[r2SCAN + spin-orbit coupling] monoclinic Mg2Si5N8 (No. 9), electrons as charge carriers: Seebeck coefficient at 600 K (doping 1e+18 per cm³) = -476 μV/K, Seebeck coefficient at 600 K (doping 1e+19 per cm³) = -282 μV/K, Seebeck coefficient at 600 K (doping 1e+20 per cm³) = -113 μV/K